According to DFT (r2SCAN), VCoNi2 [Amm2] has an average Bader charge of V of 1.14 e, an average Bader charge of Co of -0.29 e and an average Bader charge of Ni of -0.43 e.